Simulation summary

With DFT (LDA), we obtain for a (1 0 0)-oriented surface of InGaP2 in Pmn21, no. 31 (slab thickness = 8.1 Å) an ionization potential (IP) of 5.59 eV. With DFT (LDA), we obtain for indium-site lead (site 2 of 2) in In3GaN4 in P-42m, no. 111 (biaxial ε∥ = +0.75% on (001), 16.7% Pb) a calculated electronic gap between occupied and empty levels of 0.000 eV. With r2SCAN+D4, we obtain for Ga3AsSb2 in Imm2 a calculated band gap Eg of 0.31 eV. Calculations on NbWS3Te in Pmm2, no. 25 with vdW-DF-cx yield a volume of 20.3 Å3/atom. Calculations on a neutral lead vacancy in PbSnO2 in I-4m2, no. 119 (supercell size: 32 atoms) with rVV10 yield a mean outward relaxation of the nearest neighbours around the defect of 0.171 Å and a maximum host-atom displacement of 0.217 Å. With DFT-PBE, we obtain for a thin film exposing the (110) face of SrCa2F6 (t_film ≈ 10 Å, surface ∥ parent {111}_cubic, outermost F → H) a separation of the outermost nuclei along the surface normal of 8.200 Å and a minimum distance d_min from a substitution site to any atom in the rest of the slab of 2.386 Å. With DFT-PBEsol, we obtain for the (110) surface of Sc2InN3 in I4/mmm (9.1 Å film) an average nearest-neighbor distance ⟨dNN⟩ of 2.198 Å, a slab thickness between the outermost nuclei of 6.917 Å and a separation of the closest pair of atoms of 2.152 Å. With PET-OMAD-S (machine-learned potential), we obtain for the (010) surface of Pt2GeSi in P21/m (5.5 Å film) a surface energy γ of 1.49 J m⁻². Calculations on lead-site aluminum in lead scandium tantalum oxide in Amm2, no. 38 (sublattice concentration 1/6) with PBE0 yield a calculated electronic gap between occupied and empty levels of 2.460 eV, a total magnetic moment per cell of 1 μ_B and a highest spin moment of any atom of 0.240 μ_B. With PBE+D4, we obtain for a (1 0 0)-oriented surface of Au3Bi in Pmmn, no. 59 (slab thickness = 9.3 Å) a density of states within about 0.2 eV of the Fermi energy of 0.377 states/eV per atom. With DFT-PBE, we obtain for tin(IV) oxide in I4/m, no. 87 a formation energy of -1.58 eV atom⁻¹. Measurements on SnO2 (rutile, P42/mnm) find a formation enthalpy of -138.8 kcal/mol. With DFT-r2SCAN, we obtain for a (1 0 0)-oriented surface of KLaTiO4 in P4/nmm, no. 129 (slab thickness = 3.8 Å) a CBM depth below vacuum of 1.58 eV. Calculations on the (010) surface of Cd2ZnSeTe2 in Imm2 (4.3 Å film) with DFT-PBEsol (remark: doubtful: it includes the strain energy of another functional's geometry) yield a surface energy γ of 0.27 J m⁻². With DFT-r2SCAN, we obtain for a neutral phosphorus-on-arsenic antisite defect (site 1 of 2) in Al4PAs3 in Pmm2, no. 25 (supercell size: 32 atoms) a mean outward relaxation of the nearest neighbours around the defect of -0.060 Å and a maximum host-atom displacement of 0.062 Å. With DFT-PBEsol, we obtain for phosphorus-site germanium in Al2NP in R3m, no. 160 (sublattice concentration 1/7) a unit cell dimension a of 3.402 Å, a c-axis lattice parameter of 17.81 Å, a mean dopant-site bond length (CN = 4) of 2.366 Å and a lattice volume change on a per-atom basis of -0.653 %. Calculations on Th3Ge2 in P4/mbm with DFT-r2SCAN yield a unit cell dimension a of 7.997 Å, a c-axis lattice parameter of 4.165 Å, a density ρ of 10.49 g cm⁻³, an average nearest-neighbor distance ⟨dNN⟩ of 2.969 Å and a separation of the closest pair of atoms of 2.742 Å. In the lab, it shows a = 7.97, c = 4.17 Å (tetragonal) and a density of 10.48 g/cm³ (tetragonal). With PET-OMAD-S+D3(BJ) (machine-learned potential), we obtain for a (0 1 0)-oriented surface of Sb4Se3Te3 in C2/m, no. 12 (slab thickness = 6.2 Å) a surface energy γ of 0.76 J m⁻². With DFT-PBE, we obtain for barium-site strontium in Ba2HfZrO6 in Fm-3m, no. 225 (sublattice concentration 1/8) a unit cell dimension a of 8.422 Å, a mean dopant-site bond length (CN = 12) of 2.950 Å and a lattice volume change on a per-atom basis of -0.541 %. With DFT-PBEsol, we obtain for a (1 0 0)-oriented surface of Si3GeSn2 in I-4m2, no. 119 (hydrogen-terminated film, 8.3 Å thick) a surface energy γ relative to the bulk crystal and gas-phase H2 of 0.264 J m⁻². With DFT-PBEsol, we obtain for CoNiSi4 in R-3m, no. 166 a unit cell dimension a of 3.769 Å and a c-axis lattice parameter of 18.51 Å. With PW91, we obtain for a neutral lanthanum-on-gallium antisite defect in La2GaAl2As in Imm2, no. 44 (supercell size: 30 atoms) a density of states within about 0.4 eV of the Fermi energy of 0.448 states/eV per atom. With DFT-PBEsol, we obtain for a thin film exposing the (001) face of CuAsS (roughly 11 Å in thickness, outermost As sites occupied by Bi) a work function φ of 4.30 eV. With DFT-PBE, we obtain for SnPtS4 in Imma, no. 74 a calculated smallest valence-to-conduction band gap at the same k-point of 1.111 eV. With MS2, we obtain for purple plague (AuAl2) in Fm-3m a density of states within about 0.2 eV of the Fermi energy of 0.300 states/eV per atom and a mean magnitude of the group velocity on the Fermi surface of 11.13 10⁵ m/s. Calculations on the (001) surface of Zr2N in P42/mnm (6.6 Å film) with PET-MAD-S 1.6 (machine-learned potential) yield a surface energy γ of 2.34 J m⁻². With DFT-PBEsol, we obtain for KNa3In2Al2 in P-4m2, no. 115 a volume of 24.0 Å3/atom. Calculations on a (0 1 0)-oriented surface of PtNiSi2 in Pmc21, no. 26 (slab thickness = 5.9 Å) with r2SCAN+SOC yield a calculated band gap Eg of 0.00 eV. Calculations on Na3AsP2H18 in P-3m1, no. 164 with WC (remark: doubtful: it includes the strain energy of another functional's geometry) yield a ΔE_mix vs. R-3m NaPH6 and R-3m NaAsH6 of 2.609 meV atom⁻¹. Calculations on MgZnO2 in Cmmm with DFT (LDA) yield a volume of 12.0 Å3/atom. With DFT-PBEsol, we obtain for a (10-10)-oriented surface of NiAl2 in P-3m1, no. 164 (slab thickness = 12.0 Å) a calculated band gap Eg of 0.00 eV. With DFT (LDA), we obtain for Pb3Si2GeCl18 in R32, no. 155 an effective mass of electrons of 4.03 m₀. With DFT-PBEsol, we obtain for copper-site cobalt in NiCu in P-6m2, no. 187 (12.5% Co substitution) a unit cell dimension a of 2.471 Å, a c-axis lattice parameter of 4.073 Å, a mean dopant-site bond length (CN = 12) of 2.467 Å and a lattice volume change on a per-atom basis of -0.247 %.